Relaxed structures from a DFT study of interstitial C near the interface of nitrided SiO2 on the polar faces of 4H-SiC

They can include metastable forms and reference structures, such as a clean host or a free molecule. Learned potentials proposed many of the starting structures, and made any amorphous part.

A periodic cell (C84H3N13O62Si122, charge -1, net moment 1 μB), relaxed in r2SCAN:
284
Lattice="11.0972 0 0 -0.4268 11.089 0 -0.4669 -0.38 26.8402" pbc="T T T"
C 7.968 0.725 0.563
C 2.024 2.057 0.721
C 3.248 7.303 0.737
C 0.168 7.951 0.704
C 10.128 2.929 0.81
N 4.994 1.383 0.946
C 1.213 5.06 0.885
C 6.159 6.551 0.934
N 8.386 8.89 0.921
N 5.386 9.569 0.911
N 10.547 10.988 0.919
N 7.081 3.626 1.005
N 4.159 4.273 0.983
N 9.292 5.778 1.031
N 2.436 10.256 0.959
Si 8.036 7.099 1.207
Si 9.722 1.14 1.323
Si 1.96 8.556 1.337
Si 10.032 9.315 1.322
Si 7.092 10.028 1.278
Si 1.57 0.332 1.381
Si 6.67 1.927 1.37
Si 3.744 2.591 1.38
Si 0.759 3.335 1.434
Si 8.777 4.139 1.447
Si 5.802 4.806 1.442
Si 2.934 5.521 1.446
Si 4.978 7.863 1.378
Si 4.129 10.76 1.388
Si -0.166 6.24 1.486
C 9.672 1.141 3.231
C 7.995 7.074 3.231
C 1.98 8.508 3.246
C 10.125 9.255 3.235
C 7.113 10.043 3.211
C 1.571 0.389 3.272
C 6.697 1.865 3.265
C 3.702 2.599 3.28
C 0.738 3.34 3.305
C 8.823 4.091 3.317
C 5.835 4.833 3.324
C 2.873 5.572 3.318
C -0.118 6.298 3.338
C 4.958 7.804 3.274
C 4.125 10.747 3.278
Si 6.705 8.292 3.848
Si 6.264 0.148 3.895
Si 3.277 0.883 3.91
Si 0.289 1.613 3.895
Si 8.395 2.363 3.901
Si 5.418 3.105 3.913
Si 2.445 3.839 3.925
Si 10.537 4.573 3.927
Si 7.552 5.361 3.896
Si 4.574 6.075 3.924
Si 1.583 6.797 3.921
Si 9.673 7.545 3.896
Si 3.691 9.024 3.9
Si 0.712 9.747 3.889
Si 8.826 10.492 3.856
C 6.267 0.146 5.802
C 3.283 0.885 5.808
C 0.293 1.616 5.792
C 8.405 2.358 5.799
C 5.426 3.1 5.808
C 2.441 3.844 5.814
C 10.545 4.578 5.814
C 7.553 5.338 5.8
C 4.573 6.071 5.816
C 1.585 6.802 5.817
C 9.686 7.547 5.801
C 6.695 8.289 5.777
C 3.698 9.02 5.806
C 0.723 9.747 5.792
C 8.83 10.489 5.769
Si 1.575 0.38 6.407
Si 9.682 1.118 6.4
Si 6.701 1.868 6.424
Si 3.723 2.611 6.421
Si 0.729 3.345 6.414
Si 8.825 4.097 6.404
Si 5.851 4.835 6.421
Si 2.872 5.573 6.425
Si -0.133 6.316 6.413
Si 7.977 7.059 6.415
Si 4.992 7.795 6.42
Si 2 8.524 6.436
Si 10.112 9.264 6.414
Si 7.123 10.003 6.408
Si 4.134 10.741 6.427
C 1.581 0.375 8.293
C 9.687 1.114 8.286
C 6.704 1.871 8.32
C 3.73 2.614 8.304
C 0.733 3.346 8.302
C 8.825 4.099 8.287
C 5.848 4.831 8.319
C 2.875 5.571 8.309
C -0.136 6.318 8.298
C 7.98 7.053 8.32
C 4.992 7.788 8.321
C 2.001 8.521 8.338
C 10.116 9.269 8.317
C 7.125 10.003 8.312
C 4.137 10.739 8.328
Si -0.12 -0.097 8.94
Si 7.984 0.637 8.94
Si 4.996 1.377 8.947
Si 2.032 2.089 8.895
Si 10.09 2.848 8.873
Si 7.13 3.603 8.94
Si 1.161 5.105 8.897
Si 9.265 5.814 8.936
Si 6.272 6.556 8.948
Si 8.41 8.78 8.944
Si 4.145 4.338 8.952
Si 3.287 7.289 8.962
Si 0.288 8.03 8.958
Si 5.419 9.504 8.952
Si 2.427 10.246 8.962
C 10.086 2.845 10.727
C 7.989 0.641 10.843
C 4.994 1.376 10.846
C 2.044 2.078 10.76
C 7.139 3.606 10.841
C 1.165 5.115 10.763
C 9.272 5.809 10.845
C 6.277 6.553 10.85
C 8.416 8.787 10.845
C -0.11 -0.088 10.851
C 4.149 4.338 10.866
C 3.281 7.28 10.873
C 0.279 8.027 10.872
C 5.416 9.493 10.858
C 2.424 10.239 10.877
Si 0.732 3.343 11.162
Si 9.709 1.152 11.446
Si 6.702 1.881 11.449
Si 8.866 4.073 11.446
Si 7.992 7.056 11.446
Si 1.589 0.404 11.508
Si 3.705 2.61 11.469
Si 5.867 4.831 11.486
Si 2.846 5.549 11.494
Si -0.121 6.285 11.495
Si 4.988 7.76 11.5
Si 1.986 8.505 11.493
Si 10.119 9.29 11.485
Si 7.122 10.007 11.463
Si 4.142 10.735 11.467
C 0.736 3.336 12.889
C 6.688 1.891 13.321
C 8.003 7.066 13.315
C 9.728 1.179 13.35
C 3.691 2.62 13.381
C 8.904 4.057 13.371
C 5.908 4.839 13.406
C 2.828 5.511 13.433
C 4.973 7.729 13.426
C 1.973 8.496 13.38
C 10.117 9.322 13.4
C 7.116 10.015 13.354
C 4.142 10.721 13.359
C 1.594 0.425 13.502
C -0.124 6.261 13.454
Si 0.361 1.847 13.912
Si 8.409 2.366 13.94
Si 2.216 3.745 13.9
Si -0.371 4.392 13.913
Si 7.668 5.339 13.937
Si 3.691 8.993 13.934
Si 6.262 0.165 13.952
Si 3.336 0.895 14.007
Si 5.426 3.133 13.996
Si 9.683 7.592 13.968
Si 6.703 8.27 13.983
Si 8.809 10.561 13.96
Si 4.553 5.969 14.063
Si 1.574 6.744 14.084
Si 0.725 9.753 14.079
C 0.74 3.309 15.21
H 6.716 8.263 15.465
O 3.637 0.969 15.633
O 8.389 2.198 15.583
O 7.966 5.46 15.553
O 3.503 8.957 15.56
O 8.56 10.745 15.6
N 6.308 0.408 15.698
O 4.54 5.676 15.705
N 9.522 7.788 15.682
N 5.38 3.101 15.76
N 0.753 9.441 15.831
N 1.651 6.809 15.861
Si 7.927 0.759 16.211
Si 5.059 1.458 16.289
H 0.726 3.284 16.299
Si 2.152 8.45 16.3
Si 9 6.334 16.443
Si 5.008 4.492 16.737
O 10.371 5.457 16.717
Si -0.599 8.783 16.711
Si 0.638 6.262 17.173
O 6.116 5.185 17.709
O 0.06 7.689 17.729
O 7.921 0.876 17.792
O 3.921 3.913 17.837
O 8.218 6.797 17.75
O 2.626 8.433 17.825
O 9.792 9.695 17.844
O 4.893 1.483 17.899
Si 6.873 6.357 18.52
O 1.234 5.66 18.578
Si 4.004 2.563 18.747
O 5.958 7.682 18.71
O 0.282 0.657 18.875
O 2.519 1.988 19.007
Si 10.023 10.46 19.246
Si 7.633 0.384 19.298
O 6.025 10.352 19.328
Si 2.486 8.856 19.364
O 2.081 10.421 19.376
Si 1.729 0.733 19.609
O 9.002 -0.279 19.795
Si 5.548 8.848 19.763
O 7.448 5.789 19.909
O 10.179 6.144 19.977
Si 0.714 6.363 19.992
O 3.958 8.781 20.018
O 1.446 7.833 20.078
O 7.447 1.729 20.168
O 4.707 2.746 20.174
O -0.368 9.791 20.582
Si 8.845 5.524 20.687
O 8.899 3.904 20.901
O 1.438 0.83 21.212
O 6.262 8.476 21.155
Si 7.915 2.706 21.388
O 1.18 5.668 21.378
Si 5.117 2.493 21.712
Si 0.218 10.64 21.866
O 6.508 3.301 21.965
O 5.458 0.957 22.125
O 8.733 6.278 22.092
O 7.567 10.514 22.154
O 8.7 1.869 22.532
Si 6.661 9.234 22.513
O 3.845 2.886 22.609
O 10.525 0.02 22.793
O 1.261 9.855 22.827
Si 8.979 0.35 23.033
Si 1.304 5.744 22.989
O 6.386 5.873 23.204
Si 7.803 6.664 23.336
O 5.359 9.749 23.314
O 1.778 4.277 23.444
O 7.522 8.244 23.405
Si 5.301 0.18 23.546
O 2.413 6.819 23.458
O -0.055 6.121 23.755
O 3.738 0.163 23.866
Si 3.132 3.543 23.895
Si 2.067 10.287 24.183
O 4.243 4.585 24.416
Si 5.388 5.714 24.474
O 8.618 0.011 24.588
O 8.633 6.416 24.675
O 4.67 7.164 24.669
O 6.143 0.867 24.765
Si 3.079 7.428 24.801
O 2.654 8.976 24.903
O 2.629 2.497 25.023
O 1.545 0.076 25.149
Si 10.119 6.019 25.087
O -0.064 2.094 25.219
O 8.271 2.362 25.354
O 10.027 4.433 25.45
Si 7.593 0.868 25.536
Si 1.425 1.61 25.686
O 6.396 5.296 25.669
Si 9.741 2.888 25.835
O 2.588 6.66 26.145
O -0.355 7.142 26.122
H 0.794 4.693 26.635
C 6.542 6.326 26.584

A periodic cell (C84H3N13O62Si122, charge -1, net moment 1 μB), relaxed in r2SCAN:
284
Lattice="11.0972 0 0 -0.4268 11.089 0 -0.4669 -0.38 26.8402" pbc="T T T"
N 5.044 10.255 0.305
C 8.017 0.684 0.532
C 5.797 9.167 0.518
C 1.991 2.091 0.742
C 3.307 7.287 0.705
C 0.291 7.933 0.707
C 10.13 2.936 0.807
C 6.43 6.367 0.774
N 4.91 1.58 0.945
C 1.224 5.057 0.887
N 8.581 8.687 0.904
N 10.515 10.976 0.925
N 7.111 3.552 0.976
N 4.179 4.352 0.996
N 9.302 5.785 1.016
N 2.297 10.313 0.957
Si 5.112 7.663 1.244
Si 7.308 9.899 1.156
Si 9.71 1.138 1.314
Si 6.64 1.856 1.327
Si 2.031 8.584 1.323
Si 10.151 9.259 1.331
Si 3.955 10.972 1.272
Si 1.498 0.364 1.398
Si 3.7 2.701 1.398
Si 0.746 3.346 1.444
Si 8.779 4.111 1.436
Si 5.873 4.718 1.445
Si 2.936 5.552 1.45
Si 8.111 7.029 1.401
Si -0.126 6.246 1.479
C 7.15 10.008 3.142
C 9.677 1.139 3.224
C 6.698 1.844 3.233
C 5.005 7.759 3.189
C 2.001 8.509 3.228
C 10.156 9.244 3.242
C 4.123 10.754 3.191
C 1.557 0.406 3.286
C 3.682 2.626 3.294
C 0.733 3.346 3.314
C 8.827 4.081 3.308
C 5.857 4.815 3.314
C 2.877 5.577 3.318
C -0.111 6.292 3.333
C 7.997 7.042 3.28
Si 6.275 0.12 3.811
Si 6.711 8.291 3.826
Si 3.723 9.017 3.814
Si 8.839 10.485 3.837
Si 3.278 0.885 3.889
Si 0.284 1.62 3.906
Si 8.391 2.345 3.884
Si 5.417 3.08 3.899
Si 2.436 3.849 3.939
Si 10.539 4.568 3.931
Si 7.557 5.322 3.922
Si 4.586 6.062 3.908
Si 1.597 6.804 3.916
Si 9.7 7.541 3.91
Si 0.739 9.753 3.889
C 6.275 0.129 5.751
C 3.29 0.878 5.791
C 0.293 1.616 5.799
C 8.406 2.35 5.786
C 5.429 3.09 5.794
C 2.438 3.844 5.821
C 10.544 4.574 5.815
C 7.557 5.323 5.809
C 4.581 6.06 5.801
C 1.588 6.799 5.81
C 9.691 7.539 5.801
C 6.701 8.279 5.757
C 3.718 9.008 5.751
C 0.735 9.743 5.788
C 8.838 10.481 5.755
Si 1.582 0.377 6.4
Si 9.684 1.111 6.393
Si 6.702 1.849 6.4
Si 3.724 2.603 6.411
Si 0.729 3.342 6.42
Si 8.828 4.083 6.406
Si 5.851 4.821 6.418
Si 2.876 5.57 6.421
Si -0.127 6.309 6.413
Si 7.978 7.051 6.41
Si 4.999 7.788 6.399
Si 2.019 8.521 6.415
Si 10.121 9.262 6.407
Si 7.127 9.996 6.386
Si 4.146 10.729 6.392
C 1.585 0.37 8.287
C 9.687 1.106 8.28
C 6.704 1.859 8.303
C 3.732 2.606 8.296
C 0.733 3.341 8.304
C 8.826 4.089 8.285
C 5.848 4.822 8.314
C 2.878 5.567 8.305
C -0.132 6.312 8.296
C 7.981 7.047 8.312
C 4.994 7.78 8.305
C 2.011 8.516 8.323
C 10.121 9.263 8.309
C 7.127 9.995 8.295
C 4.141 10.729 8.305
Si -0.117 -0.102 8.933
Si 7.984 0.628 8.929
Si 4.997 1.366 8.934
Si 2.034 2.083 8.892
Si 10.091 2.839 8.871
Si 7.129 3.591 8.932
Si 4.144 4.329 8.948
Si 1.164 5.099 8.896
Si 9.267 5.807 8.931
Si 6.272 6.549 8.939
Si 0.295 8.026 8.949
Si 8.412 8.775 8.934
Si 5.421 9.497 8.938
Si 3.292 7.284 8.955
Si 2.433 10.239 8.95
C 10.086 2.838 10.725
C -0.109 -0.094 10.845
C 7.988 0.634 10.834
C 4.992 1.367 10.837
C 2.044 2.072 10.757
C 7.137 3.598 10.834
C 1.165 5.109 10.762
C 9.271 5.803 10.84
C 6.275 6.547 10.842
C 8.415 8.781 10.836
C 5.415 9.486 10.848
C 4.147 4.33 10.863
C 3.281 7.274 10.869
C 0.281 8.021 10.865
C 2.425 10.232 10.87
Si 0.732 3.337 11.159
Si 9.708 1.145 11.44
Si 6.7 1.873 11.443
Si 8.864 4.066 11.442
Si 7.99 7.05 11.439
Si 1.591 0.397 11.504
Si 3.705 2.602 11.466
Si 5.865 4.824 11.48
Si 2.846 5.544 11.494
Si -0.121 6.28 11.492
Si 4.987 7.755 11.495
Si 1.986 8.499 11.491
Si 10.119 9.283 11.478
Si 7.12 10.001 11.456
Si 4.141 10.728 11.464
C 0.734 3.33 12.886
C 9.726 1.172 13.343
C 6.685 1.885 13.317
C 7.999 7.061 13.309
C 7.111 10.011 13.347
C 3.69 2.613 13.38
C 8.901 4.053 13.367
C 5.905 4.834 13.401
C 2.826 5.506 13.438
C 4.969 7.725 13.423
C 1.969 8.488 13.381
C 10.114 9.314 13.393
C 4.138 10.714 13.36
C 1.593 0.418 13.503
C -0.128 6.255 13.452
Si 0.359 1.84 13.908
Si 8.406 2.36 13.934
Si 2.214 3.738 13.899
Si -0.374 4.385 13.91
Si 7.662 5.334 13.933
Si 3.685 8.985 13.937
Si 6.256 0.161 13.951
Si 3.335 0.889 14.014
Si 5.424 3.129 13.996
Si 9.677 7.586 13.965
Si 6.7 8.266 13.978
Si 8.806 10.555 13.951
Si 4.553 5.965 14.063
Si 1.567 6.735 14.09
Si 0.719 9.746 14.079
C 0.735 3.303 15.207
H 6.713 8.26 15.46
O 3.64 0.97 15.641
O 8.389 2.191 15.576
O 7.95 5.459 15.55
O 3.489 8.944 15.564
O 8.557 10.738 15.59
N 6.303 0.408 15.698
O 4.554 5.681 15.708
N 9.506 7.783 15.68
N 5.38 3.105 15.761
N 0.739 9.432 15.831
N 1.632 6.798 15.872
Si 7.924 0.752 16.203
Si 5.061 1.465 16.3
H 0.72 3.277 16.297
Si 2.136 8.439 16.304
Si 8.985 6.329 16.443
Si 5.016 4.496 16.742
O 10.355 5.451 16.715
Si -0.62 8.782 16.71
Si 0.612 6.26 17.19
O 6.128 5.173 17.723
O 0.031 7.69 17.735
O 7.917 0.861 17.782
O 3.924 3.929 17.844
O 8.22 6.783 17.764
O 2.597 8.416 17.832
O 9.763 9.695 17.84
O 4.912 1.514 17.917
Si 6.874 6.352 18.538
O 1.163 5.657 18.614
O 5.948 7.673 18.706
O 0.275 0.658 18.834
Si 3.998 2.583 18.761
O 2.511 1.985 18.952
Si 10.011 10.474 19.233
Si 7.617 0.379 19.287
O 6.024 10.335 19.33
Si 2.464 8.852 19.368
O 2.068 10.419 19.364
Si 1.72 0.741 19.57
O 8.999 -0.248 19.799
Si 5.531 8.835 19.761
O 7.436 5.814 19.946
Si 0.682 6.369 20.037
O 3.94 8.778 20.008
O 7.401 1.731 20.139
O 10.14 6.204 20.113
O 1.427 7.833 20.099
O 4.617 2.782 20.228
O -0.37 9.816 20.568
Si 8.804 5.514 20.763
O 8.91 3.885 20.863
O 1.427 0.868 21.17
O 6.223 8.445 21.158
Si 7.902 2.702 21.349
O 1.19 5.643 21.396
Si 5.112 2.584 21.756
Si 0.218 10.682 21.841
O 6.527 3.368 21.91
O 5.428 1.043 22.161
O 8.588 6.131 22.227
O 7.601 10.415 22.159
O 8.643 1.829 22.494
Si 6.613 9.197 22.523
O 3.957 3.082 22.749
O 10.525 0.059 22.766
O 1.266 9.918 22.806
Si 8.967 0.324 23.007
Si 1.296 5.769 23.006
O 5.323 9.798 23.276
O 2.357 6.898 23.443
O 1.826 4.352 23.544
Si 7.745 6.596 23.508
O 7.359 8.151 23.452
Si 5.286 0.225 23.563
O 6.417 5.686 23.662
O -0.095 6.122 23.736
O 3.725 0.206 23.891
Si 3.177 3.64 24.045
Si 2.037 10.346 24.184
O 8.627 0.001 24.567
O 4.599 7.277 24.652
O 6.164 0.894 24.76
O 4.212 4.65 24.759
Si 5.313 5.83 24.831
O 8.653 6.525 24.82
Si 3.007 7.499 24.795
O 2.541 9.021 24.924
O 1.507 0.131 25.14
O 2.64 2.526 25.083
Si 10.145 6.046 25.114
O -0.057 2.145 25.209
O 8.285 2.362 25.339
Si 7.614 0.859 25.524
O 10.005 4.46 25.46
Si 1.416 1.65 25.707
Si 9.74 2.906 25.831
O 2.552 6.672 26.124
O -0.263 7.139 26.128
O 6.154 5.781 26.197
H 0.806 4.684 26.637

A periodic cell (C84H3N13O62Si122), relaxed in r2SCAN:
284
Lattice="11.0972 0 0 -0.4268 11.089 0 -0.4669 -0.38 26.8402" pbc="T T T"
C 7.967 0.724 0.559
C 2.015 2.06 0.723
C 3.283 7.302 0.709
C 0.212 7.949 0.694
C 10.116 2.946 0.806
N 4.992 1.38 0.939
C 1.199 5.06 0.873
C 6.205 6.509 0.902
N 5.397 9.552 0.907
N 10.543 10.99 0.909
N 7.07 3.635 0.984
N 4.158 4.275 0.987
N 8.379 8.877 0.958
N 2.44 10.257 0.951
N 9.254 5.811 1.052
Si 9.719 1.147 1.32
Si 8.035 7.111 1.314
Si 1.98 8.558 1.338
Si 10.046 9.313 1.31
Si 7.096 10.04 1.297
Si 1.568 0.333 1.376
Si 6.667 1.918 1.364
Si 3.736 2.583 1.38
Si 0.751 3.335 1.436
Si 2.922 5.522 1.435
Si 4.974 7.867 1.392
Si 4.128 10.76 1.384
Si 8.77 4.145 1.458
Si 5.786 4.764 1.478
Si -0.171 6.253 1.482
C 9.674 1.143 3.224
C 1.992 8.505 3.24
C 10.132 9.251 3.224
C 7.114 10.049 3.217
C 1.572 0.387 3.264
C 6.698 1.869 3.256
C 3.702 2.598 3.275
C 0.736 3.341 3.302
C 8.819 4.092 3.318
C 5.839 4.835 3.329
C 2.872 5.575 3.304
C -0.122 6.297 3.331
C 7.982 7.077 3.256
C 4.975 7.795 3.267
C 4.131 10.745 3.271
Si 6.264 0.154 3.901
Si 3.277 0.88 3.909
Si 0.291 1.612 3.896
Si 8.396 2.361 3.905
Si 5.416 3.097 3.92
Si 2.443 3.838 3.924
Si 10.538 4.571 3.933
Si 7.552 5.354 3.92
Si 4.569 6.072 3.934
Si 1.583 6.797 3.921
Si 9.678 7.548 3.905
Si 6.706 8.306 3.876
Si 3.696 9.024 3.901
Si 0.719 9.746 3.887
Si 8.833 10.495 3.858
C 6.267 0.149 5.8
C 3.283 0.884 5.802
C 0.293 1.616 5.787
C 8.404 2.358 5.796
C 5.425 3.102 5.805
C 2.44 3.844 5.807
C 10.542 4.578 5.811
C 7.551 5.337 5.807
C 4.571 6.071 5.814
C 1.583 6.801 5.811
C 9.683 7.546 5.798
C 6.692 8.291 5.785
C 3.702 9.018 5.799
C 0.724 9.745 5.785
C 8.832 10.489 5.765
Si 1.574 0.379 6.408
Si 9.683 1.118 6.403
Si 6.7 1.869 6.43
Si 3.72 2.61 6.423
Si 0.728 3.344 6.416
Si 8.825 4.095 6.412
Si 5.848 4.834 6.431
Si 2.868 5.572 6.428
Si -0.135 6.314 6.417
Si 7.976 7.06 6.426
Si 4.99 7.795 6.429
Si 2 8.523 6.437
Si 10.112 9.265 6.417
Si 7.124 10.008 6.415
Si 4.134 10.742 6.43
C 1.579 0.375 8.288
C 9.685 1.113 8.282
C 6.702 1.872 8.318
C 3.727 2.613 8.3
C 0.731 3.346 8.297
C 8.822 4.098 8.286
C 5.845 4.831 8.319
C 2.872 5.571 8.305
C -0.138 6.318 8.294
C 7.978 7.054 8.319
C 4.989 7.787 8.32
C 2 8.52 8.333
C 10.115 9.269 8.312
C 7.123 10.004 8.31
C 4.135 10.738 8.324
Si -0.121 -0.096 8.941
Si 7.982 0.638 8.943
Si 4.993 1.377 8.949
Si 2.029 2.089 8.896
Si 10.088 2.847 8.874
Si 7.128 3.603 8.944
Si 1.158 5.104 8.898
Si 9.263 5.814 8.939
Si 8.408 8.781 8.946
Si 4.141 4.336 8.956
Si 6.269 6.556 8.952
Si 3.284 7.289 8.964
Si 0.286 8.03 8.959
Si 5.417 9.505 8.955
Si 2.425 10.246 8.963
C 10.083 2.845 10.724
C -0.112 -0.088 10.846
C 7.986 0.642 10.84
C 4.99 1.376 10.843
C 2.041 2.078 10.757
C 7.136 3.606 10.839
C 1.161 5.115 10.759
C 9.268 5.809 10.841
C 6.273 6.553 10.848
C 8.412 8.788 10.841
C 4.144 4.337 10.864
C 3.277 7.28 10.87
C 0.276 8.027 10.867
C 5.412 9.493 10.855
C 2.42 10.24 10.873
Si 0.729 3.343 11.162
Si 9.707 1.153 11.445
Si 8.863 4.073 11.447
Si 7.987 7.056 11.445
Si 1.586 0.404 11.509
Si 6.698 1.881 11.45
Si 3.701 2.609 11.471
Si 5.862 4.83 11.487
Si 2.842 5.549 11.495
Si -0.124 6.285 11.495
Si 4.984 7.76 11.501
Si 1.982 8.506 11.493
Si 10.116 9.29 11.482
Si 7.118 10.007 11.463
Si 4.138 10.736 11.47
C 0.732 3.337 12.887
C 9.724 1.179 13.345
C 6.684 1.891 13.32
C 7.997 7.066 13.31
C 3.686 2.619 13.38
C 8.9 4.058 13.367
C 5.902 4.839 13.403
C 2.822 5.511 13.429
C -0.129 6.262 13.448
C 4.968 7.73 13.424
C 1.968 8.497 13.376
C 10.113 9.322 13.391
C 7.111 10.015 13.351
C 4.137 10.722 13.359
C 1.59 0.426 13.5
Si 0.357 1.848 13.911
Si 8.405 2.366 13.937
Si 2.211 3.745 13.899
Si -0.375 4.392 13.912
Si 7.661 5.339 13.933
Si 3.686 8.993 13.933
Si 6.256 0.166 13.954
Si 3.332 0.895 14.013
Si 5.42 3.132 13.996
Si 9.678 7.593 13.961
Si 6.698 8.271 13.982
Si 8.806 10.561 13.953
Si 4.546 5.969 14.061
Si 1.568 6.745 14.078
Si 0.718 9.754 14.075
C 0.735 3.31 15.208
O 7.955 5.463 15.547
H 6.711 8.263 15.463
O 3.636 0.968 15.639
O 8.388 2.196 15.578
O 3.494 8.958 15.557
O 8.56 10.742 15.59
N 6.305 0.41 15.7
O 4.53 5.675 15.701
N 9.511 7.79 15.672
N 5.371 3.1 15.757
N 0.741 9.443 15.824
N 1.641 6.813 15.852
Si 7.928 0.756 16.202
Si 5.056 1.461 16.297
H 0.721 3.285 16.297
Si 2.139 8.453 16.292
Si 8.992 6.335 16.432
Si 5.001 4.491 16.731
O 10.362 5.456 16.697
Si -0.613 8.785 16.704
Si 0.625 6.263 17.157
O 6.124 5.17 17.689
O 8.222 6.798 17.746
O 0.042 7.686 17.721
O 7.939 0.859 17.782
O 3.917 3.924 17.842
O 2.6 8.438 17.818
O 9.775 9.695 17.838
O 4.9 1.503 17.913
Si 6.877 6.338 18.503
O 1.211 5.655 18.561
O 5.951 7.656 18.694
Si 4 2.579 18.758
O 0.272 0.658 18.861
O 2.516 1.993 19
Si 10.015 10.46 19.236
Si 7.633 0.365 19.279
O 6.027 10.333 19.307
Si 2.47 8.859 19.356
O 2.069 10.425 19.383
Si 1.718 0.742 19.596
Si 5.534 8.832 19.73
O 8.571 10.804 19.808
O 7.457 5.739 19.879
O 10.183 6.162 20.043
Si 0.72 6.356 19.979
O 3.946 8.779 19.993
O 7.442 1.718 20.14
O 1.437 7.829 20.077
O 4.664 2.784 20.209
O -0.369 9.791 20.57
Si 8.839 5.492 20.686
O 8.965 3.871 20.87
O 6.225 8.447 21.129
O 1.413 0.85 21.199
Si 7.961 2.684 21.344
O 1.252 5.621 21.325
Si 5.188 2.539 21.711
Si 0.214 10.647 21.845
O 6.582 3.342 21.908
O 5.503 0.991 22.102
O 8.605 6.2 22.101
O 7.585 10.406 22.187
O 8.691 1.809 22.499
Si 6.58 9.19 22.501
O 10.528 -0.01 22.801
O 4.053 2.962 22.758
O 1.276 9.882 22.805
Si 1.401 5.722 22.924
Si 8.975 0.298 23.021
O 5.288 9.779 23.264
O 1.984 4.319 23.419
Si 7.836 6.634 23.428
O 2.36 6.925 23.403
O 7.272 8.127 23.445
Si 5.289 0.219 23.514
O 6.591 5.614 23.701
O 0.044 5.953 23.727
O 3.723 0.24 23.838
Si 3.257 3.565 24.004
Si 2.058 10.354 24.152
O 4.631 7.25 24.426
O 8.624 0.005 24.592
O 8.932 6.731 24.565
O 4.307 4.577 24.717
Si 5.33 5.809 24.68
Si 3.057 7.519 24.727
O 6.141 0.863 24.757
O 2.642 9.054 24.905
O 1.521 0.126 25.121
O 2.653 2.523 25.079
Si 10.251 6.038 25.059
O -0.049 2.189 25.218
O 8.26 2.367 25.35
Si 7.592 0.865 25.518
O 9.904 4.494 25.47
Si 1.42 1.646 25.687
Si 9.72 2.924 25.828
O 2.728 6.704 26.104
O -0.181 7.106 26.127
O 7.228 6.652 26.2
C 6.094 6.149 26.344
H 0.781 4.68 26.623
